[r2SCAN meta-GGA] TaNi2P (Pnma, no. 62): volume = 12.2 Å³ per atom
[r2SCAN meta-GGA] Ba3Pt4In2Ga2 (P-3m1, no. 164): volume = 26.8 Å³ per atom